Calculated properties

* hydroxylated m-ZrO$_{2}$($\bar{1}$11) with 4.5 bridging OH/nm², reaction O-H* + Ru(EtCp)2 → O-Ru(EtCp)* + EtCpH (Ru(EtCp)2 = bis(ethylcyclopentadienyl)ruthenium) at a full inhibitor layer of butanethiol (bound by BuSH + OH* → C4H9S* + H2O; 3.0 per nm²), less one molecule per cell,, 1.33 nm² of surface per supercell: ωB97M-V//r2SCAN+rVV10 (remark: not checked against measurements; other bonds change too) reaction energy (from the separated reactants to the adsorbed products) 1.57 eV, reaction energy (from the separated reactants to the separated products) 1.18 eV
* NH$_{2}$/NH-terminated β-Si$_{3}$N$_{4}$(0001) (6.0 NH$_{2}$/nm², 6.0 NH/nm²), etch step (*N)2SnF2 + H2O(g) → (*N)SnF2(OH) + *NH (H2O breaking the Sn-N back bond; once the site has reacted with 1 HF; Sn in place of the reacting Si atom; the site also has a dative bond to *NH2), simulation box with 1.50 nm² in-plane area: r2SCAN+rVV10 (remark: not checked against measurements; other bonds change too) reaction energy (from the separated reactants to the product, at the best site found) -0.73 eV
* SiOC(CH$_{3}$)(CHC(CH$_{3}$)(O))_ad → acac_ad + Si_ad on molybdenum (110), acac: acetylacetonate: RPBE//rev-vdW-DF2 (remark: not checked against measurements) reaction energy (each species adsorbed separately) -1.22 eV
* CCN(ads) → C2(ads) + N(ads) on RhAl(110) with mixed Al/Rh termination: r2SCAN+rVV10//rev-vdW-DF2 (remark: not checked against measurements) reaction energy (each species adsorbed separately) -0.36 eV
* hydrogenated amorphous silicon carbide (a-SiC:H, 42 at.% H, Si$_{40}$C$_{44}$H$_{60}$ cell), reaction Si-Si + HCl → Si-Cl + H-Si of one molecule with one Si-Si bond, at one 2.49 Å bond picked for a low product, with the attacked Si bonded to 1 H, 2 C and 1 Si, and the leaving Si to 3 C and 1 Si at angles of 98°, 107° and 135° to the bond: r2SCAN+rVV10 (remark: this method missed its lab check on reaction energies; the glass is a bond-switching model) reaction energy (from the free gas and the empty glass, negative if favourable) -0.97 eV
* amorphous SiO$_{2}$ surface with an OH density of 4.1 nm⁻², reaction Mo(cht)(CO)3 → Mo(cht)(CO)2* + CO (Mo(cht)(CO)3 = tricarbonyl(cycloheptatriene)molybdenum) at a full inhibitor layer of acetic acid (bound by AcOH + OH* → C2H3O2* + H2O; 3.4 per nm²), 1.45 nm² of surface per supercell: rev-vdW-DF2//r2SCAN+rVV10 (remark: not checked against measurements; a spectator ligand has slipped on or left its metal; one patch of a glass that a learned potential made; the separated products may be too high; the slab has a lower form) reaction energy (from the separated reactants to the separated products) 1.80 eV
* decomposition of adsorbed CHC(O)O to adsorbed CO$_{2}$ and adsorbed CH on the Rh(111) surface: RPBE//rev-vdW-DF2 (remark: not checked against measurements) reaction energy (each species adsorbed separately) -1.02 eV
* Ti(NH$_{3}$)Br$_{3}$(ads) → Ti(NH$_{2}$)Br$_{3}$(ads) + H(ads) on TiN(100) with mixed N/Ti termination: RPBE//rev-vdW-DF2 (remark: this method puts whole depositions too far uphill) reaction energy (each species adsorbed separately) -0.52 eV
* RuH(PF$_{2}$)(PF$_{3}$)(ads) → Ru(PF$_{2}$)(PF$_{3}$)(ads) + H(ads) on the Ru(0001) surface: r2SCAN+rVV10//rev-vdW-DF2 (remark: this method puts whole depositions too far uphill) reaction energy (each species adsorbed separately) -0.36 eV
* surface reaction CH$_{2}$CH(a) → CH$_{2}$C(a) + H(a) on the Si termination of hexagonal MoSi$_{2}$(10$\bar{1}$1): rev-vdW-DF2 (remark: not checked against measurements) reaction energy (each species adsorbed separately) -0.01 eV
* the reaction Co(PF3)* → Co* + PF3* on Al/Co-terminated CoAl(110): RPBE//rev-vdW-DF2 (remark: this method puts whole depositions too far uphill; may include the slab's own magnetism; the program warned about an electronic state) reaction energy (each species adsorbed separately) -0.80 eV
* SiH$_{2}$Cl* → SiH$_{2}$* + Cl* on the Si-terminated Mo$_{5}$Si$_{3}$(110) surface: RPBE//rev-vdW-DF2 (remark: not checked against measurements) reaction energy (each species adsorbed separately) 0.03 eV
* Nb(CO)$_{3}$(a) → Nb(CO)$_{2}$(a) + CO(a) at the Si-terminated NbSi$_{2}$(10$\bar{1}$2) surface: RPBE//rev-vdW-DF2 (remark: this method puts whole depositions too far uphill) reaction energy (each species adsorbed separately) -0.01 eV
* Pt(CH$_{3}$)$_{2}$(ads) → Pt(CH$_{2}$)(CH$_{3}$)(ads) + H(ads) on the Pt(111) surface: rev-vdW-DF2 (remark: this method puts whole depositions too far uphill) reaction energy (each species adsorbed separately) -0.33 eV
* dissociation of adsorbed Cp into adsorbed cyclo[CCHCHCHCH] and an adsorbed H atom on Ni(111): RPBE//rev-vdW-DF2 (remark: not checked against measurements) reaction energy (each species adsorbed separately) 0.74 eV
* amorphous Al$_{2}$O$_{3}$ surface with an OH density of 7.2 nm⁻², reaction MoF6 → MoF5* + F* at a full inhibitor layer of acetic acid (bound by AcOH + OH* → C2H3O2* + H2O; 5.4 per nm²), less one molecule per cell,, 1.11 nm² of surface per supercell: rev-vdW-DF2//r2SCAN+rVV10 (remark: not checked against measurements; one patch of a glass that a learned potential made; other bonds change too; the reference layer relaxed to a lower form; the slab has a lower form) reaction energy (from the separated reactants to the adsorbed products) 1.02 eV
* Si(100) 2×1 with both atoms of every dimer bearing one F, etch step (*Si)2SiF2 + H(g) → (*Si)SiHF2 + *Si• (H• breaking the Si-Si back bond; once the site has reacted with 1 F2), periodic surface cell, 1.18 nm² in area: HSE06-D3(BJ)//r2SCAN+rVV10 (remark: not checked against measurements) reaction energy (from the separated reactants to the product) -1.19 eV
* surface reaction CHOH* → COH* + H* on the Si-terminated IrSi(011) surface (axes b < a < c): RPBE//rev-vdW-DF2 (remark: not checked against measurements) reaction energy (each species adsorbed separately) 0.16 eV
* reaction Ti(N(CH3)2)2(C2H5)Cl* → Ti(N(CH3)2)2Cl* + C2H5* on Al-terminated Al3Ti(110): optB88-vdW//rev-vdW-DF2 (remark: this method puts whole depositions too far uphill) reaction energy (each species adsorbed separately) -0.25 eV
* a-WO$_{3}$ surface (4.1 OH nm⁻²) representing the native oxide of tungsten, reaction Mo(C6H6)2 → C12H11Mo* + H* (by C-H scission), 1.46 nm² of surface per supercell: rev-vdW-DF2//r2SCAN+rVV10 (remark: not checked against measurements; a structure isn't fully relaxed; one patch of a glass that a learned potential made; the path was followed in a higher electronic state) reaction energy (from the separated reactants to the adsorbed products) -0.08 eV
* the reaction WO2Cl* → WOCl* + O* on W(110): rev-vdW-DF2 (remark: this method puts whole depositions too far uphill) reaction energy (each species adsorbed separately) -0.89 eV
* Ta(HBr)(NH)* → Ta(NH)* + HBr* on the N-terminated ε-TaN(10$\bar{1}$1) surface: optB88-vdW//rev-vdW-DF2 (remark: this method puts whole depositions too far uphill) reaction energy (each species adsorbed separately) -0.24 eV
* SiHI* → SiI* + H* on Ru/Si-terminated RuSi(110) with the CsCl structure: RPBE//rev-vdW-DF2 (remark: not checked against measurements) reaction energy (each species adsorbed separately) -0.03 eV
* reaction Ir(MeCp)(chd)* + O* → Ir(chd)* + cyclo[C(CH3)(O)CHCHCHCH]* on Ir(111), chd: 1,3-cyclohexadiene: r2SCAN+rVV10//rev-vdW-DF2 (remark: this method puts whole depositions too far uphill) reaction energy (each species adsorbed separately) -2.70 eV
* COOH* → CO* + OH* on Co/Si-terminated CoSi$_{2}$(110): r2SCAN+rVV10//rev-vdW-DF2 (remark: not checked against measurements) reaction energy (each species adsorbed separately) -1.09 eV
* reaction Al(C2H5)(acac)* → Al(acac)* + C2H5* on Al/Ir-terminated IrAl(110), acac: acetylacetonate: rev-vdW-DF2 (remark: this method puts whole depositions too far uphill) reaction energy (each species adsorbed separately) 0.17 eV
* amorphous hydrogenated silicon carbonitride (a-SiCN:H) containing 39 at.% hydrogen (Si$_{36}$N$_{22}$C$_{28}$H$_{54}$ model), reaction Si-H + CH3OH → Si-OCH3 + H2 of one molecule with one Si-H bond, at a representative 1.49 Å Si–H bond, with the attacked Si coordinated by 1 H, 2 N and 1 C, and the leaving H by 1 Si: r2SCAN+rVV10 (remark: this method missed its lab check on reaction energies; the glass is a bond-switching model) reaction energy (from the free gas and the empty glass, with the by-product removed to the gas, negative if favourable) -1.03 eV
* surface reaction SiH$_{3}$N(C(CH$_{3}$)(NCH(CH$_{3}$)$_{2}$))(CH(CH$_{3}$)$_{2}$)(ads) → SiH$_{2}$N(C(CH$_{3}$)(NCH(CH$_{3}$)$_{2}$))(CH(CH$_{3}$)$_{2}$)(ads) + H(ads) on δ-Ni$_{2}$Si(100) with Ni termination (lattice parameters b < a < c): rev-vdW-DF2 (remark: not checked against measurements) reaction energy (each species adsorbed separately) -0.37 eV
* the reaction SiCl(CH3)2* → Si(CH3)2* + Cl* on Cu(111): RPBE//rev-vdW-DF2 (remark: not checked against measurements) reaction energy (each species adsorbed separately) 0.23 eV
* amorphous HfO2 with 6.7 OH per nm², reaction Hf(NEtMe)4 → HfC12H32N4(H)* (in which the surface's O-H bond parts, with what it took from the surface in brackets; Hf(NEtMe)4 = tetrakis(ethylmethylamido)hafnium) at a full inhibitor layer of bis(dimethylamino)dimethylsilane (bound by SiMe2(NMe2)2 + H* → SiC4H12N* + C2H7N; 1.7 per nm²), 1.19 nm² cell: rev-vdW-DF2//r2SCAN+rVV10 (remark: not checked against measurements; a product has no bond to the surface, and might desorb; one patch of a glass that a learned potential made) reaction energy (from the separated reactants to the adsorbed products) -0.47 eV
* Si$_{32}$C$_{16}$O$_{48}$H$_{32}$ supercell representing OSG (SiCOH) with one CH$_{2}$ bridge per three oxygen bridges, reaction Si-O + HBr → Si-Br + H-O of one molecule with one Si-O bond, single typical site: bond length 1.6 Å, Si under attack with 4 O neighbors, departing O with 2 Si neighbors and a bond angle of 158°: rev-vdW-DF2 on r2SCAN+rVV10 geometries (remark: the same calculation in r2SCAN+rVV10 missed its lab check on reaction energies; the glass is a bond-switching model; the attacked bond doesn't fully break) reaction energy (from the free gas and the empty glass, negative if favourable) 1.19 eV
* amorphous Ta$_{2}$O$_{5}$ surface with an OH density of 4.7 nm⁻², reaction [C4H9S]* + HfCl4 → Cl* + [C4H9S]HfCl3 at a full inhibitor layer of butanethiol (bound by BuSH + OH* → C4H9S* + H2O; 3.1 per nm²), 1.27 nm² of surface per supercell: rev-vdW-DF2//r2SCAN+rVV10 (remark: not checked against measurements; in the adsorbed product the ligand only bridges to the surface; one patch of a glass that a learned potential made; the slab has a lower form) reaction energy (from the separated reactants to the adsorbed products) -0.69 eV